Calculated properties

crystal & theory & remark & result \\
\hline
a-Te$_{64}$As$_{21}$Si$_{15}$ & r2SCAN+rVV10 & a learned potential made the glass; this method failed its lab check; its conductivities tend to be low & Allen-Feldman thermal conductivity (100 K) 0.108 W/(m K); Allen-Feldman thermal conductivity (150 K) 0.112 W/(m K); Allen-Feldman thermal conductivity (200 K) 0.113 W/(m K); Allen-Feldman thermal conductivity (250 K) 0.114 W/(m K); Allen-Feldman thermal conductivity (400 K) 0.115 W/(m K); Allen-Feldman thermal conductivity (500 K) 0.115 W/(m K) \\
a-Si$_{0.73}$Al$_{0.27}$O$_{1.36}$N$_{0.34}$ & r2SCAN+rVV10 & a learned potential made the glass & harmonic heat capacity (500 K) 0.978 J/(g K); harmonic heat capacity (600 K) 1.04 J/(g K) \\